Relaxed structures from a DFT study of In on Al's site at the perfect basal screw dislocation in AlN (P63mc)

They can include metastable forms and reference structures, such as a clean host or a free molecule. Learned potentials proposed many of the starting structures, and made any amorphous part.

The defect in the dipole's cell (Al287InN288), relaxed in r2SCAN:
576
Lattice="16.2484 -14.9327 1.5532 16.1962 14.9327 -1.5536 0 0 12.4276" pbc="T T T"
N 22.727 7.179 -0.649
Al 10.13 7.765 -0.6
Al 20.931 7.773 -0.475
N 20.937 9.671 -0.454
N 20.926 4.712 -0.37
Al 11.942 5.287 -0.385
N 11.928 7.182 -0.438
N 17.327 7.185 -0.364
Al 15.532 7.77 -0.358
N 15.536 9.663 -0.361
Al 11.937 10.233 -0.45
Al 17.329 10.256 -0.355
N 15.536 4.694 -0.278
Al 17.327 5.29 -0.288
N 17.328 12.151 -0.287
Al 15.536 12.738 -0.264
N 11.926 2.196 -0.16
Al 20.891 2.814 -0.224
N 17.312 2.203 -0.112
Al 15.525 2.796 -0.127
N 15.555 -0.29 0.123
Al 17.339 0.305 0.099
N 20.938 -0.297 0.184
Al 11.957 0.294 0.163
Al 22.698 0.334 0.248
N 3.779 2.205 0.182
Al 29.106 2.792 0.185
N 17.349 -2.778 0.292
Al 15.558 -2.187 0.269
N 11.962 -2.791 0.361
Al 20.952 -2.196 0.384
N 10.199 -0.303 0.355
Al 10.176 -2.189 0.507
N 25.309 2.081 0.515
Al 7.443 2.793 0.517
N 10.162 -5.262 0.63
Al 22.755 -4.674 0.624
N 22.741 -2.776 0.594
N 7.44 4.689 0.58
Al 25.431 5.327 0.645
N 26.384 -5.27 0.928
Al 6.532 -4.66 0.937
N 9.214 7.175 0.939
Al 23.633 7.784 0.884
N 6.522 -2.763 0.964
N 23.654 4.698 0.986
Al 9.225 5.276 0.953
Al 26.408 -2.219 1.056
Al 23.621 2.795 1.074
N 20.023 7.191 1.097
Al 12.838 7.764 1.124
N 12.842 9.654 1.111
Al 20.026 10.258 1.117
N 28.193 -2.814 1.199
Al 4.731 -2.193 1.174
N 26.441 -0.345 1.207
N 9.178 2.192 1.237
N 12.847 4.692 1.196
Al 20.021 5.297 1.187
N 14.632 7.179 1.196
Al 18.228 7.774 1.181
N 18.231 9.669 1.19
Al 14.634 10.25 1.193
Al 6.482 0.329 1.305
N 18.23 4.701 1.272
Al 14.638 5.284 1.26
N 14.636 12.145 1.272
Al 18.229 12.742 1.274
N 4.721 -0.296 1.374
N 31.788 -0.298 1.436
Al 28.186 0.282 1.39
N 14.624 2.201 1.443
N 19.996 2.206 1.379
Al 12.837 2.797 1.379
Al 18.214 2.802 1.416
Al 1.126 0.303 1.46
N 14.687 -12.739 1.679
Al 18.247 -12.132 1.696
N 12.872 -0.296 1.732
N 18.246 -0.29 1.678
Al 14.65 0.301 1.659
Al 20.028 0.314 1.69
N 28.144 2.195 1.705
N 18.258 -10.233 1.839
N 14.66 -2.78 1.838
Al 18.252 -2.189 1.837
Al 4.685 2.81 1.778
N 12.878 -10.242 1.913
Al 14.671 -9.646 1.853
Al 20.049 -9.637 1.927
N 14.66 -7.75 1.918
Al 18.255 -7.158 1.931
N 18.256 -5.263 1.922
Al 14.661 -4.674 1.919
N 20.042 -2.781 1.937
Al 12.866 -2.192 1.886
N 23.722 -0.298 1.948
Al 9.222 0.279 1.901
N 6.438 2.181 1.937
Al 26.359 2.802 1.938
N 20.049 -7.744 2.017
Al 12.869 -7.149 1.994
N 12.868 -5.26 2.006
Al 20.052 -4.677 1.995
N 9.237 -2.772 2.106
N 26.373 4.693 2.126
Al 6.506 5.274 2.123
N 9.23 -7.718 2.194
Al 23.668 -7.168 2.234
N 23.674 -5.267 2.201
Al 9.247 -4.672 2.199
Al 23.676 -2.191 2.159
N 7.448 -5.25 2.466
Al 25.468 -4.685 2.468
Al 7.455 -2.183 2.506
N 22.724 7.181 2.463
Al 10.132 7.764 2.509
N 25.456 -2.789 2.558
N 10.155 4.687 2.553
Al 22.724 5.282 2.553
Al 20.93 7.774 2.634
N 3.823 -2.779 2.728
N 7.502 -0.288 2.714
Al 25.446 0.288 2.738
N 22.654 2.182 2.747
N 20.928 4.709 2.741
Al 11.942 5.285 2.722
N 11.928 7.179 2.669
N 17.327 7.184 2.743
Al 15.533 7.77 2.748
N 15.536 9.665 2.746
N 20.937 9.672 2.654
Al 11.934 10.243 2.654
Al 29.092 -2.199 2.777
Al 10.152 2.802 2.779
N 15.538 4.693 2.829
Al 17.329 5.289 2.818
Al 17.329 10.257 2.751
N 17.327 12.153 2.819
Al 15.534 12.741 2.841
N 29.102 -0.301 2.929
N 11.926 2.196 2.946
Al 20.9 2.811 2.895
N 2.03 -0.293 2.988
Al 3.81 0.314 2.976
Al 30.879 0.297 3.003
N 17.316 2.203 2.993
Al 15.527 2.796 2.979
N 17.356 -12.732 3.229
Al 15.573 -12.137 3.244
N 15.556 -0.29 3.23
Al 17.341 0.306 3.206
N 20.941 -0.299 3.291
Al 11.957 0.294 3.269
N 3.78 2.204 3.29
Al 29.065 2.796 3.278
N 15.569 -10.239 3.39
Al 17.359 -9.642 3.401
N 17.35 -2.778 3.398
Al 15.558 -2.187 3.376
Al 22.706 0.322 3.359
N 20.957 -10.224 3.48
Al 11.966 -9.644 3.496
N 11.953 -7.746 3.549
N 17.355 -7.748 3.477
Al 15.561 -7.159 3.471
N 15.561 -5.265 3.473
Al 17.355 -4.674 3.467
N 11.962 -2.788 3.469
Al 20.953 -2.196 3.49
N 10.199 -0.302 3.462
N 25.399 2.19 3.465
Al 20.959 -7.162 3.587
N 20.963 -5.265 3.566
Al 11.961 -4.677 3.566
Al 10.175 -2.188 3.614
Al 7.444 2.793 3.624
Al 10.158 -7.149 3.723
N 10.164 -5.255 3.741
Al 22.756 -4.672 3.729
N 22.743 -2.774 3.7
N 7.44 4.689 3.687
Al 25.444 5.282 3.729
N 22.752 -7.76 3.762
N 26.386 -5.273 4.036
Al 6.533 -4.663 4.045
N 9.214 7.175 4.046
Al 23.641 7.772 3.991
N 6.523 -2.766 4.073
Al 26.397 -2.193 4.15
N 23.66 4.69 4.094
Al 9.225 5.276 4.06
Al 23.666 2.788 4.175
N 20.022 7.19 4.204
Al 12.836 7.768 4.229
N 12.84 9.659 4.215
Al 20.026 10.257 4.224
N 28.184 -2.798 4.3
Al 4.732 -2.194 4.281
N 26.422 -0.309 4.289
N 9.178 2.192 4.344
N 12.846 4.692 4.303
Al 20.021 5.296 4.295
N 14.631 7.18 4.302
Al 18.227 7.775 4.288
N 18.231 9.669 4.296
Al 14.633 10.252 4.299
Al 6.483 0.329 4.412
N 18.229 4.7 4.38
Al 14.637 5.285 4.366
N 14.633 12.147 4.378
Al 18.229 12.742 4.38
N 4.722 -0.297 4.481
N 31.784 -0.293 4.539
Al 28.18 0.29 4.493
N 14.623 2.201 4.548
N 19.994 2.204 4.488
Al 12.837 2.797 4.485
Al 18.214 2.802 4.523
Al 1.123 0.304 4.565
N 14.657 -12.734 4.772
Al 18.249 -12.131 4.805
N 12.872 -0.296 4.839
N 18.246 -0.291 4.784
Al 14.65 0.301 4.765
Al 20.028 0.313 4.796
N 28.156 2.195 4.816
N 18.259 -10.232 4.947
N 14.658 -2.782 4.945
Al 18.252 -2.19 4.944
Al 4.687 2.812 4.884
N 12.874 -10.24 5.02
Al 14.666 -9.647 4.958
Al 20.05 -9.637 5.034
N 14.658 -7.751 5.023
Al 18.255 -7.158 5.038
N 18.256 -5.263 5.029
Al 14.659 -4.677 5.025
N 20.042 -2.782 5.043
Al 12.867 -2.191 4.994
Al 9.223 0.279 5.008
N 6.439 2.182 5.044
Al 26.381 2.805 4.992
N 20.049 -7.744 5.123
Al 12.864 -7.161 5.096
N 12.866 -5.269 5.11
Al 20.052 -4.677 5.101
N 23.718 -0.292 5.055
N 9.236 -2.77 5.214
N 26.383 4.693 5.23
Al 6.507 5.275 5.23
N 9.239 -7.751 5.288
Al 23.669 -7.168 5.34
N 23.676 -5.266 5.306
Al 9.247 -4.668 5.308
Al 23.675 -2.187 5.263
N 7.453 -5.258 5.574
Al 25.469 -4.678 5.571
Al 7.455 -2.181 5.614
N 22.726 7.174 5.569
Al 10.131 7.768 5.615
N 25.458 -2.779 5.659
N 10.156 4.688 5.66
Al 22.727 5.271 5.658
Al 20.932 7.771 5.74
N 3.823 -2.78 5.835
N 7.502 -0.287 5.821
Al 25.445 0.282 5.839
N 20.929 4.708 5.849
Al 11.942 5.287 5.829
N 11.928 7.183 5.776
N 17.325 7.185 5.849
N 20.938 9.67 5.76
Al 11.933 10.244 5.76
Al 29.089 -2.196 5.88
N 22.66 2.18 5.854
Al 10.152 2.802 5.886
N 15.535 4.694 5.935
Al 17.326 5.29 5.924
Al 15.531 7.771 5.854
N 15.535 9.665 5.851
Al 17.329 10.257 5.858
N 17.327 12.153 5.925
Al 15.534 12.74 5.947
N 29.096 -0.3 6.032
Al 20.904 2.808 6.002
N 2.03 -0.292 6.092
Al 3.811 0.314 6.081
Al 30.876 0.297 6.109
N 11.926 2.196 6.053
N 17.308 2.202 6.095
Al 15.523 2.797 6.084
N 17.347 -12.73 6.331
Al 15.559 -12.137 6.342
N 15.555 -0.292 6.336
Al 17.339 0.305 6.311
N 20.937 -0.301 6.398
Al 11.958 0.295 6.376
N 3.78 2.205 6.394
Al 29.068 2.795 6.383
N 15.565 -10.239 6.495
Al 17.357 -9.643 6.507
N 17.349 -2.779 6.504
Al 15.557 -2.189 6.482
Al 22.699 0.324 6.466
N 25.402 2.187 6.496
N 20.958 -10.223 6.587
Al 11.971 -9.643 6.605
N 17.353 -7.748 6.583
Al 15.559 -7.16 6.577
N 15.56 -5.266 6.579
Al 17.354 -4.675 6.573
N 11.962 -2.792 6.575
Al 20.951 -2.198 6.597
N 10.199 -0.302 6.569
N 11.955 -7.748 6.657
Al 20.959 -7.163 6.694
N 20.962 -5.266 6.672
Al 11.96 -4.683 6.67
Al 10.176 -2.186 6.721
Al 7.444 2.794 6.731
Al 10.158 -7.162 6.822
N 10.163 -5.264 6.844
Al 22.756 -4.674 6.834
N 22.74 -2.778 6.802
N 7.44 4.69 6.794
Al 25.445 5.279 6.829
N 22.753 -7.758 6.87
N 26.383 -5.267 7.143
Al 23.642 7.77 7.095
Al 6.535 -4.666 7.151
N 6.523 -2.768 7.178
N 23.663 4.682 7.201
Al 9.225 5.277 7.166
N 9.214 7.177 7.153
Al 26.396 -2.194 7.254
Al 23.675 2.775 7.287
N 20.02 7.19 7.309
Al 12.836 7.77 7.336
N 12.839 9.663 7.322
Al 20.026 10.257 7.33
N 28.183 -2.797 7.405
Al 4.732 -2.194 7.388
N 26.417 -0.31 7.394
N 12.845 4.693 7.409
Al 20.016 5.296 7.398
N 14.63 7.182 7.408
Al 18.226 7.775 7.394
N 18.231 9.67 7.403
Al 14.634 10.25 7.406
Al 6.482 0.33 7.519
N 9.178 2.193 7.451
N 18.224 4.701 7.485
Al 14.636 5.286 7.473
N 14.637 12.144 7.484
Al 18.228 12.743 7.487
N 4.721 -0.297 7.587
N 31.786 -0.295 7.641
Al 28.179 0.286 7.6
N 19.973 2.202 7.583
Al 12.836 2.798 7.593
Al 18.201 2.803 7.624
Al 1.126 0.304 7.67
N 14.622 2.201 7.655
N 14.659 -12.734 7.877
Al 18.249 -12.13 7.906
N 12.872 -0.296 7.945
N 18.241 -0.293 7.891
Al 14.65 0.301 7.871
Al 20.022 0.312 7.902
N 28.154 2.192 7.921
Al 4.685 2.811 7.991
Al 26.37 2.792 8.043
N 12.875 -10.241 8.131
N 18.259 -10.232 8.052
Al 14.666 -9.646 8.065
Al 20.05 -9.636 8.14
N 14.658 -7.75 8.13
Al 18.254 -7.158 8.144
N 18.256 -5.264 8.135
Al 14.659 -4.677 8.132
N 14.659 -2.783 8.051
N 20.04 -2.784 8.149
Al 12.867 -2.191 8.099
Al 18.25 -2.191 8.05
Al 9.222 0.28 8.115
N 20.049 -7.744 8.23
Al 12.863 -7.161 8.203
N 12.866 -5.269 8.216
Al 20.051 -4.679 8.208
N 23.701 -0.307 8.155
N 6.438 2.182 8.151
N 9.237 -2.77 8.318
N 26.377 4.682 8.34
Al 6.506 5.276 8.336
N 9.24 -7.754 8.391
Al 23.669 -7.165 8.448
N 23.676 -5.262 8.414
Al 9.247 -4.668 8.411
Al 23.667 -2.196 8.367
N 7.454 -5.259 8.68
Al 25.47 -4.672 8.681
Al 7.455 -2.181 8.719
N 22.722 7.176 8.672
Al 10.131 7.768 8.722
N 25.458 -2.768 8.771
N 10.155 4.688 8.767
Al 22.719 5.276 8.753
Al 20.929 7.773 8.845
N 3.822 -2.78 8.941
N 7.502 -0.287 8.927
Al 25.421 0.251 8.938
N 22.591 2.16 8.931
Al 11.942 5.287 8.936
N 11.927 7.183 8.882
N 20.937 9.671 8.866
Al 11.932 10.248 8.868
Al 29.093 -2.204 8.984
Al 10.152 2.802 8.993
N 15.534 4.694 9.042
N 20.921 4.709 8.953
Al 17.325 5.29 9.031
N 17.326 7.185 8.956
Al 15.532 7.77 8.961
N 15.536 9.663 8.958
Al 17.329 10.257 8.964
N 17.327 12.153 9.032
N 29.106 -0.313 9.129
Al 20.864 2.81 9.097
Al 15.534 12.74 9.055
N 2.028 -0.291 9.199
Al 3.809 0.314 9.189
Al 30.884 0.296 9.211
N 11.926 2.196 9.161
N 17.308 2.203 9.205
Al 15.522 2.797 9.192
N 17.356 -12.731 9.434
Al 15.573 -12.135 9.44
N 15.554 -0.291 9.443
Al 17.338 0.305 9.419
N 25.258 2.142 9.441
N 20.927 -0.308 9.506
Al 11.957 0.294 9.483
N 3.779 2.205 9.502
Al 29.105 2.795 9.47
N 15.568 -10.237 9.6
Al 17.358 -9.642 9.613
N 17.349 -2.779 9.612
Al 15.557 -2.188 9.588
Al 22.686 0.316 9.564
N 20.958 -10.223 9.694
Al 11.967 -9.644 9.714
N 17.354 -7.747 9.69
Al 15.56 -7.159 9.683
N 15.561 -5.265 9.686
Al 17.354 -4.674 9.68
N 11.963 -2.788 9.68
Al 20.946 -2.201 9.705
N 10.199 -0.302 9.676
N 11.953 -7.746 9.765
Al 20.958 -7.162 9.801
N 20.961 -5.265 9.78
Al 11.962 -4.677 9.775
Al 10.176 -2.187 9.827
Al 7.443 2.794 9.837
Al 10.159 -7.148 9.921
N 10.165 -5.255 9.947
Al 22.754 -4.673 9.943
N 22.739 -2.776 9.912
N 7.44 4.69 9.901
Al 25.434 5.327 9.923
N 22.753 -7.757 9.976
N 26.384 -5.266 10.249
Al 23.633 7.785 10.198
Al 6.533 -4.663 10.255
N 6.522 -2.765 10.284
Al 23.597 2.791 10.322
N 23.661 4.683 10.294
Al 9.225 5.277 10.273
N 9.214 7.176 10.259
Al 26.396 -2.177 10.37
N 20.021 7.192 10.417
Al 12.837 7.767 10.442
N 12.841 9.659 10.427
Al 20.026 10.257 10.437
N 28.183 -2.789 10.515
Al 4.731 -2.194 10.494
N 26.418 -0.274 10.523
N 12.846 4.692 10.516
Al 20.016 5.299 10.506
N 14.631 7.181 10.516
Al 18.226 7.775 10.501
N 18.231 9.67 10.51
Al 14.636 10.248 10.513
Al 6.482 0.329 10.626
N 9.178 2.193 10.558
N 18.226 4.701 10.593
Al 14.637 5.285 10.581
N 14.641 12.14 10.592
Al 18.228 12.742 10.594
N 4.721 -0.297 10.694
Al 28.216 0.254 10.709
N 19.978 2.203 10.699
Al 12.836 2.797 10.7
Al 18.203 2.802 10.737
N 31.783 -0.294 10.752
Al 1.124 0.303 10.779
N 14.623 2.201 10.764
N 14.686 -12.736 10.971
Al 18.247 -12.132 11.015
N 18.241 -0.292 10.999
Al 14.65 0.3 10.979
Al 20.021 0.311 11.01
N 28.336 2.126 11.021
N 12.872 -0.296 11.053
Al 4.685 2.811 11.098
N 12.873 -10.239 11.239
N 18.258 -10.233 11.159
Al 14.668 -9.645 11.171
Al 20.049 -9.637 11.247
N 14.66 -7.749 11.236
N 18.255 -5.263 11.243
Al 14.661 -4.674 11.238
N 14.66 -2.78 11.159
Al 12.867 -2.192 11.207
Al 18.25 -2.19 11.158
Al 9.222 0.279 11.222
In 26.359 2.773 11.195
N 20.048 -7.744 11.337
Al 18.254 -7.158 11.252
Al 12.869 -7.148 11.305
N 12.868 -5.26 11.319
Al 20.051 -4.678 11.317
N 20.04 -2.783 11.26
N 23.713 -0.301 11.274
N 6.438 2.182 11.258
N 9.237 -2.771 11.426
Al 6.506 5.274 11.443
N 9.23 -7.719 11.485
N 23.676 -5.263 11.522
Al 9.248 -4.672 11.52
Al 23.667 -2.194 11.478
N 26.369 4.878 11.466
Al 23.669 -7.166 11.555
N 7.449 -5.25 11.786
Al 25.469 -4.675 11.786
Al 7.455 -2.182 11.826
N 25.459 -2.771 11.877
N 10.156 4.688 11.874
Al 22.726 5.276 11.867
N 3.823 -2.78 12.048
N 7.502 -0.287 12.034
N 22.647 2.191 12.042
Al 29.096 -2.212 12.105
Al 25.42 0.216 12.128
Al 10.152 2.802 12.1
N 2.029 -0.292 12.307
N 29.11 -0.326 12.262
Al 3.809 0.314 12.296
Al 30.883 0.292 12.328
N 17.353 -12.731 12.545
Al 15.566 -12.141 12.556
N 15.566 -10.241 12.709
Al 17.358 -9.643 12.721
N 20.957 -10.224 12.801
Al 11.988 -9.6 12.824
N 17.353 -7.748 12.797
Al 15.559 -7.158 12.791
N 15.56 -5.264 12.793
Al 17.354 -4.674 12.788
N 11.97 -7.715 12.87
Al 20.958 -7.163 12.908
N 20.962 -5.266 12.887
Al 11.96 -4.684 12.884
Al 10.156 -7.164 13.037
N 22.752 -7.759 13.082
